First-principles data

Pd2Al (Pnma), r2SCAN structure, axes b < a < c by r²SCAN + spin-orbit coupling + Boltzmann transport with a constant mean free path (remark: the same calculation in r2SCAN missed its lab check; the mean Hall coefficient's sign depends on the scattering that is assumed) → ordinary weak-field Hall coefficient at 295 K (negative if electron-like) (field along a) 0.829 ×10⁻¹⁰ m³/C, ordinary weak-field Hall coefficient at 295 K (negative if electron-like) (field along b) -1.49 ×10⁻¹⁰ m³/C, ordinary weak-field Hall coefficient at 295 K (negative if electron-like) (field along c) 0.035 ×10⁻¹⁰ m³/C, ordinary weak-field Hall coefficient at 295 K (negative if electron-like) (averaged over directions) -0.207 ×10⁻¹⁰ m³/C
interstitial H in amorphous In-Zn-O with an In/Zn atomic ratio of 1/1, 162-atom sample no. 5, Fermi level at the conduction band minimum, against ½H2 by HSE06 (relaxed in HSE06) (remark: a learned potential made the glass; the activation energy is too high, to judge by measurements) → lowest formation energy plus long-range migration barrier (charge +1) -0.09 eV
HfZrO4 (Pc), carbon–silicon complex (C_O–Si_Hf), an ordered alloy, in its lowest form at each charge by DD-r²SCAN (remark: not checked against measurements) → lowest principal value of the elastic dipole (positive if it expands the crystal) (charge +2, Fermi level at the valence band top) -12.8 eV, middle principal value of the elastic dipole (positive if it expands the crystal) (charge +2, Fermi level at the valence band top) -1.4 eV, highest principal value of the elastic dipole (positive if it expands the crystal) (charge +2, Fermi level at the valence band top) 2.6 eV
the reaction CH2OH* → CH2* + OH* on Al/Sc-terminated Al3Sc(111) by RPBE//rev-vdW-DF2 (remark: not checked against measurements) → reaction energy (each species adsorbed separately) -1.72 eV
gas-phase dissociative ionization e⁻ + PH2(SMe) → PH(SMe)⁺ + H + 2 e⁻ by CCSD(T)//ωB97X-D3(BJ) (remark: not checked against measurements) → thermochemical threshold energy at 0 K 10.74 eV
amorphous SiO2 with 4.1 OH per nm², etch step (*O)3SiF + HF(g) + H2O(g) → (*O)2SiF2 + *OH + H2O(g) (HF breaking the Si-O back bond, with H2O as the proton's relay), at a site where one Si atom starts bonded to F at 1.59, O at 1.60, O at 1.62, O at 1.63 Å, 1.45 nm² cell by RPBE//r²SCAN+rVV10 (remark: r2SCAN+rVV10 missed its lab check on barriers; a higher saddle may lie on the way; one patch of a glass that a learned potential made; one site of one small amorphous model; the reference surface relaxed to a lower form; the surface is metastable, as it has a lower form) → activation barrier (from the adsorbed state) 0.87 eV, transition-state energy (relative to the separated reactants) 0.12 eV, reverse barrier (from the adsorbed products) 0.98 eV
CH3C(C)OH/Ir(211) by rev-vdW-DF2 → shortest bond from adsorbate C to surface Ir 2.00 Å, longest C-C bond length within the adsorbate 1.49 Å, C-H bond length within the adsorbate 1.10 Å, C-O bond length within the adsorbate 1.34 Å, O-H bond length within the adsorbate 0.99 Å
Nb (Im-3m), Ru replacing Nb at the coherent twin interface with (112) twin plane, after sliding sideways from the ideal structure by RPBE on r²SCAN geometries (remark: not checked against measurements) → segregation energy (on the site nearest the fault plane, negative if bound) 0.179 eV, segregation energy (on the lowest site near the fault, negative if bound) 0.090 eV